First-principles data

When an O atom (bonded to 2 Ga and 1 Zn at 1.84 to 1.94 Å) (the higher in coupling of 2 such) in amorphous In-Ga-Zn oxide (In:Ga:Zn = 1:2:1) (defect-free, quenched sample 4) is calculated with r2SCAN with semicore states (remark: such values missed their lab check; a learned potential made the glass), the quadrupole coupling C_Q of ¹⁷O is 5.46 MHz. We ran r²SCAN on an O atom (bonded to 2 In, 1 Ga and 1 Zn; 3.75 Å from the defect) at an O vacancy holding one H (charge +1; as H on metal; the missing O was bonded to 1 In and 3 Ga; nearest metals Ga at 2.0 Å, Ga at 2.3 Å, Ga at 2.4 Å, In at 2.5 Å and Ga at 3.7 Å) in glassy InGaZnO$_4$ (remark: such values missed their lab check; a learned potential made the glass; the sign means little, as η is near 1) and found that its quadrupole coupling C_Q of ¹⁷O is 2.56 MHz and its field-gradient asymmetry η is 0.93. We ran LAK on r2SCAN geometries on an O atom (bonded to 2 In and 1 Zn; to 2 In and 2 Zn without the defect; 3.53 Å from the defect) at interstitial H (charge -1; as H on metal; nearest metals Zn at 1.6 Å, In at 2.3 Å, In at 2.5 Å, Zn at 2.8 Å and In at 3.1 Å) in non-crystalline In-Zn oxide of metal composition In:Zn = 1:2 (remark: such values missed their lab check; a learned potential made the glass; the structure isn't a minimum in HSE06; usually not the lowest form at this charge; includes a lasting rearrangement of the glass) and found that its quadrupole coupling C_Q of ¹⁷O is 2.98 MHz. We ran HSE06 on r2SCAN geometries on an O atom (bonded to 2 In and 1 Ga; 3.07 Å from the defect) at an O vacancy (charge 0; the missing O was bonded to 4 In; nearest metals In at 1.7 Å, In at 2.1 Å, In at 2.5 Å, In at 2.6 Å and Ga at 3.8 Å) in non-crystalline In-Ga oxide of metal composition In:Ga = 1:1 (remark: such values missed their lab check; a learned potential made the glass; includes a lasting rearrangement of the glass) and found that its quadrupole coupling C_Q of ¹⁷O is 4.40 MHz. When an O atom (bonded to 3 In; to 4 In without the defect; 3.22 Å from the defect) at interstitial H (charge -1; as H on metal; nearest metals In at 1.8 Å, Ga at 1.9 Å, In at 2.8 Å, In at 3.0 Å and In at 3.2 Å) in a-InGaZnO (In:Ga:Zn = 3:1:1) is calculated with HSE06 on r2SCAN geometries (remark: such values missed their lab check; a learned potential made the glass; usually not the lowest form at this charge), the quadrupole coupling C_Q of ¹⁷O is 3.03 MHz. We ran r²SCAN on an O atom (bonded to 1 In, 1 Ga and 2 Zn; 3.91 Å from the defect) at interstitial H (charge -1; as H on metal; nearest metals In at 1.8 Å, In at 2.0 Å, Ga at 2.8 Å, Zn at 3.3 Å and Zn at 3.4 Å) in a-InGaZnO (In:Ga:Zn = 4:2:3) (remark: such values missed their lab check; a learned potential made the glass; usually not the lowest form at this charge; includes a lasting rearrangement of the glass) and found that its quadrupole coupling C_Q of ¹⁷O is -1.79 MHz and its field-gradient asymmetry η is 0.44. We ran r2SCAN with semicore states on an O atom (bonded to 1 In and 3 Zn at 1.90 to 2.24 Å) in a-InGaZnO (In:Ga:Zn = 1:1:2) (defect-free, quenched sample 4) (remark: such values missed their lab check; a learned potential made the glass) and found that its quadrupole coupling C_Q of ¹⁷O is 3.27 MHz. We ran HSE06 on r2SCAN geometries on an O atom (bonded to 3 In and 1 Ga; 2.82 Å from the defect) at interstitial H (charge -1; as a hydroxyl; nearest metals In at 2.5 Å, In at 2.5 Å, In at 2.8 Å, In at 3.0 Å and In at 3.1 Å) in amorphous In-Ga oxide (In:Ga = 3:1) (remark: such values missed their lab check; a learned potential made the glass; it may ionize in a larger cell; metals trap two of the electrons, and in HSE06 such forms are almost never as stable as charge +1; includes a lasting rearrangement of the glass) and found that its quadrupole coupling C_Q of ¹⁷O is -2.75 MHz. We ran r²SCAN on an O atom (bonded to 4 In; 1.66 Å from the defect) at interstitial H (charge +1; as a hydroxyl; nearest metals Zn at 2.4 Å, In at 2.5 Å, Zn at 2.6 Å, In at 2.6 Å and In at 2.7 Å) in non-crystalline In-Zn oxide of metal composition In:Zn = 1:1 (remark: such values missed their lab check; a learned potential made the glass; the sign means little, as η is near 1) and found that its quadrupole coupling C_Q of ¹⁷O is 1.26 MHz and its field-gradient asymmetry η is 0.99. When an O atom (bonded to 1 In and 3 Zn; 4.00 Å from the defect) at interstitial H (charge -1; as a hydroxyl; nearest metals Zn at 2.6 Å, In at 2.6 Å, In at 2.7 Å, Ga at 3.0 Å and Ga at 3.1 Å) in a-InGaZnO (In:Ga:Zn = 1:3:2) is calculated with LAK on r2SCAN geometries (remark: such values missed their lab check; a learned potential made the glass; metals trap two of the electrons, and in HSE06 such forms are almost never as stable as charge +1; the sign means little, as η is near 1), the quadrupole coupling C_Q of ¹⁷O is -2.22 MHz. We ran HSE06 on r2SCAN geometries on an O atom (bonded to 2 In and 2 Zn at 1.96 to 2.26 Å) in a-InGaZnO (In:Ga:Zn = 3:1:2) (defect-free, quenched sample 4) (remark: such values missed their lab check; a learned potential made the glass) and found that its quadrupole coupling C_Q of ¹⁷O is -2.75 MHz. We ran HSE06 on r2SCAN geometries on an O atom (bonded to 3 Ga; 2.90 Å from the defect) at an O vacancy holding one H (charge -1; as H on metal; the missing O was bonded to 2 Ga and 2 Zn; nearest metals Ga at 1.4 Å, Ga at 1.7 Å, Ga at 2.1 Å, Ga at 3.0 Å and Ga at 3.6 Å) in non-crystalline Ga-Zn oxide of metal composition Ga:Zn = 5:1 (remark: such values missed their lab check; a learned potential made the glass; metals trap two of the electrons, and in HSE06 such forms are almost never as stable as charge +1) and found that its quadrupole coupling C_Q of ¹⁷O is 6.71 MHz.